Computed values

When ordered In<sub>0.75</sub>Ga<sub>0.25</sub>Sb (P3m1) is calculated with SCAN (remark: doubtful: it includes the strain energy of another functional's geometry), the formation energy is -0.15 eV/atom.
We ran revPBE on ordered GeS<sub>0.5</sub>Se<sub>1.5</sub> (C2) ((100) biaxial strain, ε = +2%) and found that its volume is 31.0 Å³/atom.